Formula; Symmetry; System; Method; E_vac − E_CBM [eV]
Ag3SnP7; P21/m; (010) surface, 16.5 Å film; LDA; 5.07